formula; case; method; minimum adsorbate–surface F–B distance [Å]; longest Mo-F bond length in the adsorbate [Å]
MoF₆ adsorbed on B-precovered Mo(110) with 23.2 B atoms per nm²; in-plane cell area 1.12 nm²; rev-vdW-DF2; 1.42; 2.27